Computed values

1. hexagonal CaH2, initial space group P63/mmc: hybrid DFT (HSE06) formation energy per atom -0.5 eV per atom [observed: CaH2 (Pnma): formation enthalpy = -186.2 kJ/mol (298 K)]